First-principles data

With r²SCAN ΔSCF, we obtain for V_O-V_Zn in monoclinic IGZO (P2/m, No. 10) (Ga and Zn ordered in rows, charge 0, on the O site with 2 Ga at 1.88 to 2.15 Å and 2 Zn at 1.97 Å, atom: Zn with 4 O at 1.92 to 2.13 Å, 2.2 Å from the defect) (remark: such values missed their lab check, which had only other elements) a Zn 2p core-level binding energy shift from the defect-free crystal of 0.91 eV, a Zn 2p BE shift due to initial-state effects, relative to the perfect lattice of 1.05 eV and a screening contribution to the Zn 2p binding-energy shift with respect to the pristine crystal of -0.14 eV.